formula; case; method; remark; thermodynamic energy threshold E_thr at 0 K [eV]
IrBr(CO)⁺ + CO + 2e⁻ channel in electron ionization of gas-phase IrBr(CO)2; -; ωB97M-V//ωB97X-D3(BJ); not checked against measurements; 11.28
CF3⁻ formation from CF3SF5 by gas-phase DEA with loss of neutral SF5; parent molecule: trifluoromethylsulfur pentafluoride; B2GP-PLYP-D3(BJ)//ωB97X-D3(BJ); not checked against measurements; 0.97
gas-phase dissociative attachment (e + Ir(CO)3 → CO + Ir(CO)2⁻); -; ωB97M-V//ωB97X-D3(BJ); "not checked against measurements; unsure, as CCSD(T) disagrees"; -0.42
the gas-phase dissociative electron attachment e⁻ + ZnFBr → ZnF + Br⁻; -; B2GP-PLYP-D3(BJ)//ωB97X-D3(BJ); not checked against measurements; 0.55
gas-phase dissociative ionization e⁻ + Me-amd → CH3NC(CH3)N + CH3⁺ + 2 e⁻; parent molecule: the neutral radical of the N,N'-dimethylacetamidinato ligand; B2GP-PLYP-D3(BJ)//ωB97X-D3(BJ); not checked against measurements; 12.85
the gas-phase ion-pair formation e⁻ + PMe2(NEt2) → PMe(NEt2)⁺ + CH3⁻ + e⁻; -; PBE0-D3(BJ)//ωB97X-D3(BJ); not checked against measurements; 9.03
the gas-phase dissociative ionization e⁻ + CH2CN → CHCN⁺ + H + 2 e⁻; parent molecule: cyanomethyl radical; B2GP-PLYP-D3(BJ)//ωB97X-D3(BJ); "not checked against measurements; spin-contaminated"; 15.12
gas-phase dissociative attachment (e + Si(NCO) → NCO + Si⁻); -; r²SCAN-D4//ωB97X-D3(BJ); not checked against measurements; 3.13
ZrH3⁻ formation by electron attachment to gas-phase ZrH4 with loss of a neutral hydrogen atom; -; r²SCAN-D4//ωB97X-D3(BJ); "not checked against measurements; a ground state's spin is unsure"; 2.16
the gas-phase dissociative ionization e⁻ + SnBrI2 → SnBrI⁺ + I + 2 e⁻; -; CCSD(T)//ωB97X-D3(BJ); not checked against measurements; 9.95
gas-phase ion-pair dissociation e⁻ + ReF2 → ReF⁺ + F⁻ + e⁻; -; CCSD(T)//ωB97X-D3(BJ); not checked against measurements; 10.23
electron ionization of gaseous AgCl(CO) with neutral loss of AgCl to leave CO⁺ and 2 free electrons; -; B2GP-PLYP-D3(BJ)//ωB97X-D3(BJ); not checked against measurements; 15.20